Sn2CaTe3 (Immm, orthorhombic) was studied in r2SCAN+rVV10, where its b-axis electron effective mass equals 0.050 m_0, its electron mass parallel to the a-axis equals 0.81 m_0 and its me*[001] equals 2.3 m_0.
Ag2KSbS4 (I-42m, tetragonal) was studied in r2SCAN+rVV10, where its electron mass m* in the basal (ab) plane equals 0.26 m_0 and its me*[001] equals 0.32 m_0.